Ir2Mg3Sc3 [P-62m] | GGA-PBEsol | bulk modulus 92 GPa
CrMo4Nb [Cmmm] | GGA-PBEsol | bulk modulus 257 GPa
CoMn7 [Fm-3m] | GGA-PBEsol (remark: not the ground state; doubtful) | bulk modulus 310 GPa
Rh3Y2Zr2 [R-3m] | MACE-MPA-0 (machine-learned potential) | bulk modulus 96 GPa
ordered Hf0.75Ti0.25O2 [Pm-3m] | r2SCAN+D3(BJ) | bulk modulus 279 GPa
BrI2Na3 [Imm2] | PET-OMAD-S (machine-learned potential) | bulk modulus 12 GPa
AsNOTh2 [Cm] | MACE-MPA-0+D3(BJ) (machine-learned potential) | bulk modulus 123 GPa
Au2GaInPt4 [P4/mmm] | PET-MAD-S 1.6 (machine-learned potential) | bulk modulus 158 GPa
MgSc3Au2 [P4/mmm] | PET-OMat-S (machine-learned potential) | bulk modulus 69 GPa
Fe2SbZr [P63/mmc] | r2SCAN meta-GGA (remark: not the ground state) | bulk modulus 117 GPa
O6Ru2V [P42/mnm] | GGA-PBEsol | bulk modulus 279 GPa
ordered In0.5Al0.5Te [Cm] | PET-OMAD-S (machine-learned potential) (remark: doubtful: the cell is unstable against strain in DFT) | bulk modulus 22 GPa
Sc4Pd5In [P4/mmm] | r2SCAN meta-GGA | bulk modulus 122 GPa
Pd3Sb2 [Ibam] | GGA-PBEsol | bulk modulus 127 GPa
Au2HgSiSeTe3 [P1] | PET-OMAD-S (machine-learned potential) | bulk modulus 22 GPa
Cd2HgS2Se [Imm2] | vdW-DF | bulk modulus 45 GPa